Computed values

reaction Al(CH3CH(CH2)CH3)2(Me-amd)* → Al(CH3CH(CH2)CH3)2* + Me-amd* on Al-terminated Ni2Al3(10-11), Me-amd: N,N'-dimethylacetamidinate by rev-vdW-DF2 -> Al-N distance in the transition state (breaking bond) 2.75 Å, magnitude of the transition state's imaginary frequency (rigid slab) 48 cm-1, net Bader charge on the adsorbate in the transition state -1.13 e, zero-point correction to the forward barrier -0.02 eV